Simulation summary

formula  system  functional  remark  result
amorphous InGaZnO4 with a low mass density of 5.24 g cm⁻³  Ga atom (bonded to 4 O; 2.97 Å from the defect) at interstitial H (charge -1; as H on metal; nearest metals Ga at 1.5 Å, Zn at 2.7 Å, Ga at 2.8 Å, Ga at 3.0 Å and In at 3.0 Å)  HSE06 on r²SCAN geometries  such values missed their lab check; a learned potential made the glass; usually not the lowest form at this charge  ⁷¹Ga NMR quadrupolar coupling parameter C_Q 26.2 MHz
amorphous Ga-Zn oxide (Ga:Zn = 5:1)  Ga atom (bonded to 4 O; 3.42 Å from the defect) at an O vacancy holding one H (charge -1; as H on metal; the missing O was bonded to 3 Ga; nearest metals Ga at 1.3 Å, Ga at 2.0 Å, Ga at 2.4 Å, Ga at 3.0 Å and Ga at 3.5 Å)  HSE06 on r²SCAN geometries  such values missed their lab check; a learned potential made the glass; metals trap two of the electrons, and in HSE06 such forms are almost never as stable as charge +1  ⁷¹Ga NMR quadrupolar coupling parameter C_Q 43.1 MHz
amorphous 2:2:1 indium-gallium-zinc oxide  Ga atom (bonded to 4 O; 2.38 Å from the defect) at interstitial H (charge +1; as a hydroxyl; nearest metals Ga at 2.4 Å, In at 2.5 Å, Ga at 2.5 Å, Zn at 2.6 Å and Ga at 2.9 Å)  r2SCAN  such values missed their lab check; a learned potential made the glass  ⁷¹Ga NMR quadrupolar coupling parameter C_Q -11.1 MHz; η (EFG) 0.48
amorphous 1:2:1 indium-gallium-zinc oxide  Ga atom (bonded to 5 O; 3.10 Å from the defect) at an O vacancy (charge 0; the missing O was bonded to 2 Ga and 1 Zn; nearest metals Zn at 1.6 Å, Ga at 1.6 Å, Ga at 1.6 Å, Ga at 3.1 Å and Ga at 3.3 Å)  HSE06 on r²SCAN geometries  such values missed their lab check; a learned potential made the glass  ⁷¹Ga NMR quadrupolar coupling parameter C_Q -11.4 MHz
amorphous 4:2:3 indium-gallium-zinc oxide  Ga atom (bonded to 4 O; 2.75 Å from the defect) at interstitial H (charge +1; as a hydroxyl; nearest metals Ga at 2.5 Å, In at 2.5 Å, In at 2.6 Å, Ga at 2.7 Å and In at 2.8 Å)  LAK on r²SCAN geometries  such values missed their lab check; a learned potential made the glass  ⁷¹Ga NMR quadrupolar coupling parameter C_Q 11.9 MHz
a-In-Ga-O (cation ratio In:Ga = 1:1)  Ga atom (bonded to 5 O; 3.42 Å from the defect) at an O vacancy (charge +2; the missing O was bonded to 2 In and 1 Ga; nearest metals In at 2.2 Å, In at 2.4 Å, Ga at 2.8 Å, Ga at 3.1 Å and Ga at 3.4 Å)  LAK on r²SCAN geometries  such values missed their lab check; a learned potential made the glass; includes a lasting rearrangement of the glass  ⁷¹Ga NMR quadrupolar coupling parameter C_Q -18.5 MHz
amorphous form of Ga2O3  Ga atom (bonded to 5 O at 1.82 to 2.10 Å), defect-free, quenched sample 2  r2SCAN  such values missed their lab check; a learned potential made the glass  ⁷¹Ga NMR quadrupolar coupling parameter C_Q 14.8 MHz; η (EFG) 0.55
amorphous 1:1:2 indium-gallium-zinc oxide  Ga atom (bonded to 4 O; 3.90 Å from the defect) at interstitial H (charge -1; as a hydroxyl; nearest metals Zn at 2.4 Å, Zn at 2.5 Å, In at 2.7 Å, Zn at 2.8 Å and Zn at 3.3 Å)  LAK on r²SCAN geometries  such values missed their lab check; a learned potential made the glass; metals trap two of the electrons, and in HSE06 such forms are almost never as stable as charge +1; includes a lasting rearrangement of the glass  ⁷¹Ga NMR quadrupolar coupling parameter C_Q -14.4 MHz
amorphous Ga-Zn oxide (Ga:Zn = 1:1)  Ga atom (bonded to 4 O at 1.80 to 1.86 Å) (the lower in coupling of 2 such), defect-free, quenched sample 1  r2SCAN  such values missed their lab check; a learned potential made the glass  ⁷¹Ga NMR quadrupolar coupling parameter C_Q -18.0 MHz; η (EFG) 0.33
amorphous 1:3:6 indium-gallium-zinc oxide  Ga atom (bonded to 4 O; 3.58 Å from the defect) at interstitial H (charge -1; as H on metal; nearest metals Zn at 1.7 Å, Zn at 1.7 Å, Zn at 2.9 Å, Ga at 3.0 Å and Zn at 3.3 Å)  HSE06 on r²SCAN geometries  such values missed their lab check; a learned potential made the glass; usually not the lowest form at this charge; includes a lasting rearrangement of the glass  ⁷¹Ga NMR quadrupolar coupling parameter C_Q 22.7 MHz
amorphous In-Ga-Zn oxide (In:Ga:Zn = 3:1:1)  Ga atom (neighbours O at 1.88, 1.92, 1.96 and 1.97 Å; H at 1.86 Å; nearest metal In at 3.01 Å; 1.86 Å from the defect) at an O vacancy holding one H (charge +1; as H on metal; the missing O was bonded to 3 In and 1 Ga; nearest metals Ga at 2.0 Å, In at 2.3 Å, In at 2.4 Å, In at 2.5 Å and In at 2.9 Å)  LAK on r²SCAN geometries  such values missed their lab check; a learned potential made the glass; the sign means little, as η is near 1  ⁷¹Ga NMR quadrupolar coupling parameter C_Q -13.7 MHz; η (EFG) 0.94
a-Ga-Zn-O (cation ratio Ga:Zn = 2:1)  Ga atom (bonded to 4 O; 3.78 Å from the defect) at an O vacancy holding one H (charge +1; as H on metal; the missing O was bonded to 2 Ga and 2 Zn; nearest metals Ga at 1.8 Å, Zn at 2.1 Å, Ga at 2.4 Å, Zn at 2.6 Å and Ga at 3.4 Å)  HSE06 on r²SCAN geometries  such values missed their lab check; a learned potential made the glass  ⁷¹Ga NMR quadrupolar coupling parameter C_Q 29.4 MHz
amorphous 2:3:1 indium-gallium-zinc oxide  Ga atom (bonded to 5 O; 2.76 Å from the defect) at an O vacancy holding one H (charge +1; as H on metal; the missing O was bonded to 1 In and 2 Ga; nearest metals Ga at 1.7 Å, In at 2.0 Å, Ga at 2.8 Å, Ga at 2.9 Å and Ga at 3.3 Å)  HSE06 on r²SCAN geometries  such values missed their lab check; a learned potential made the glass  ⁷¹Ga NMR quadrupolar coupling parameter C_Q -17.0 MHz
amorphous In-Ga-Zn oxide (In:Ga:Zn = 1:4:1)  Ga atom (bonded to 4 O; 3.20 Å from the defect) at an O vacancy (charge 0; the missing O was bonded to 3 Ga; nearest metals Ga at 1.6 Å, Ga at 1.7 Å, Ga at 2.4 Å, Ga at 2.8 Å and Ga at 3.2 Å)  r2SCAN  such values missed their lab check; a learned potential made the glass; the sign means little, as η is near 1  ⁷¹Ga NMR quadrupolar coupling parameter C_Q 19.8 MHz; η (EFG) 0.94
a-In-Ga-O (cation ratio In:Ga = 1:5)  Ga atom (bonded to 4 O; 3.85 Å from the defect) at an O vacancy (charge 0; the missing O was bonded to 3 Ga; nearest metals Ga at 1.5 Å, Ga at 1.6 Å, Ga at 2.3 Å, In at 3.1 Å and Ga at 3.4 Å)  r2SCAN  such values missed their lab check; a learned potential made the glass  ⁷¹Ga NMR quadrupolar coupling parameter C_Q 19.4 MHz; η (EFG) 0.06
amorphous In-Ga oxide (In:Ga = 3:1)  Ga atom (bonded to 5 O; 2.84 Å from the defect) at interstitial H (charge +1; as a hydroxyl; nearest metals In at 2.5 Å, In at 2.7 Å, In at 2.7 Å, Ga at 2.8 Å and Ga at 2.9 Å)  HSE06 on r²SCAN geometries  such values missed their lab check; a learned potential made the glass; includes a lasting rearrangement of the glass  ⁷¹Ga NMR quadrupolar coupling parameter C_Q 12.4 MHz
amorphous 2:1:2 indium-gallium-zinc oxide  Ga atom (bonded to 5 O; 3.36 Å from the defect) at an O vacancy holding one H (charge +1; as H on metal; the missing O was bonded to 2 In and 2 Zn; nearest metals Zn at 1.8 Å, Zn at 1.9 Å, In at 2.2 Å, In at 2.6 Å and Ga at 3.4 Å)  HSE06 on r²SCAN geometries  such values missed their lab check; a learned potential made the glass  ⁷¹Ga NMR quadrupolar coupling parameter C_Q -13.4 MHz
amorphous 2:1:1 indium-gallium-zinc oxide  Ga atom (bonded to 4 O; 2.65 Å from the defect) at interstitial H (charge +1; as a hydroxyl; nearest metals In at 2.5 Å, Ga at 2.7 Å, In at 2.7 Å, In at 2.8 Å and In at 3.1 Å)  r2SCAN  such values missed their lab check; a learned potential made the glass  ⁷¹Ga NMR quadrupolar coupling parameter C_Q -18.3 MHz; η (EFG) 0.81
amorphous Ga-Zn oxide (Ga:Zn = 1:5)  Ga atom (bonded to 4 O at 1.82 to 1.91 Å), defect-free, quenched sample 2  LAK on r²SCAN geometries  such values missed their lab check; a learned potential made the glass  ⁷¹Ga NMR quadrupolar coupling parameter C_Q 13.8 MHz
a-In-Ga-O (cation ratio In:Ga = 1:2)  Ga atom (bonded to 5 O; to 4 O without the defect; 3.44 Å from the defect) at an O vacancy holding one H (charge +1; as H on metal; the missing O was bonded to 2 In and 2 Ga; nearest metals Ga at 1.8 Å, Ga at 2.2 Å, In at 2.3 Å, In at 2.7 Å and Ga at 3.5 Å)  LAK on r²SCAN geometries  such values missed their lab check; a learned potential made the glass; includes a lasting rearrangement of the glass  ⁷¹Ga NMR quadrupolar coupling parameter C_Q -18.7 MHz
amorphous 1:3:2 indium-gallium-zinc oxide  Ga atom (bonded to 4 O; 2.43 Å from the defect) at an O vacancy holding one H (charge -1; as H on metal; the missing O was bonded to 3 Ga; nearest metals Ga at 1.4 Å, In at 2.1 Å, Zn at 2.4 Å, Ga at 3.3 Å and Ga at 3.4 Å)  LAK on r²SCAN geometries  such values missed their lab check; a learned potential made the glass; metals trap two of the electrons, and in HSE06 such forms are almost never as stable as charge +1; the sign means little, as η is near 1  ⁷¹Ga NMR quadrupolar coupling parameter C_Q 21.0 MHz
amorphous In-Ga-Zn oxide (In:Ga:Zn = 3:1:2)  Ga atom (bonded to 4 O at 1.86 to 1.90 Å), defect-free, quenched sample 5  LAK on r²SCAN geometries  such values missed their lab check; a learned potential made the glass  ⁷¹Ga NMR quadrupolar coupling parameter C_Q 20.9 MHz
amorphous 5:1:3 indium-gallium-zinc oxide  Ga atom (bonded to 4 O; 2.61 Å from the defect) at interstitial H (charge +1; as a hydroxyl; nearest metals In at 2.3 Å, In at 2.5 Å, In at 2.6 Å, Ga at 2.6 Å and In at 3.2 Å)  HSE06 on r²SCAN geometries  such values missed their lab check; a learned potential made the glass  ⁷¹Ga NMR quadrupolar coupling parameter C_Q 14.8 MHz